First-principles data

r²SCAN run on La₂C₂N₄ClF [Pm] finished: formation energy = -1.66 eV per atom
HSE06 run on ordered Ti₀.₇₅Zr₀.₂₅ [Pmm2] (remark: doubtful: it includes the strain energy of another functional's geometry) finished: formation energy = 0.06 eV per atom
optB88-vdW run on Y2Si [Cmcm] finished: formation energy = -0.59 eV per atom
optB88-vdW run on RbBaSb [P6₃/mmc] finished: formation energy = -0.92 eV per atom
vdW-DF-cx run on Ag₂ZnSiS₂Te₂ [Fmm2] (remark: doubtful: it includes the strain energy of another functional's geometry) finished: formation energy = -0.24 eV per atom
PBEsol run on Ba₂AuAs [R3̄m] finished: formation energy = -0.86 eV per atom
HSE06 run on Ag₃ScIn₂Te₆ [C2] finished: formation energy = -0.55 eV per atom
LDA run on Li₅HF₄ [R3̄m] (remark: doubtful: it includes the strain energy of another functional's geometry) finished: formation energy = -2.66 eV per atom
r²SCAN run on ordered W₀.₅Mo₀.₅Pt [P4/mmm] finished: formation energy = -0.23 eV per atom
optB88-vdW run on InB3N3As [R3m] finished: formation energy = -0.22 eV per atom
PBEsol run on CaSrBiAsO₆ [R3] finished: formation energy = -2.02 eV per atom
r²SCAN run on ordered Hf₀.₅Zr₁.₅In [P3̄m1] finished: formation energy = -0.31 eV per atom
HSE06 run on RuSn [P2₁3] finished: formation energy = -0.20 eV per atom
MACE-MPA-0 (machine-learned potential) run on PbBi2TiO6 [R3] finished: formation energy = -1.84 eV per atom
HSE06 run on Zr₂HfIn₃ [P4/mmm] finished: formation energy = -0.36 eV per atom
optB86b-vdW run on Mg₂Hf₃ZrIn₆ [I4mm] (remark: doubtful: it includes the strain energy of another functional's geometry) finished: formation energy = -0.16 eV per atom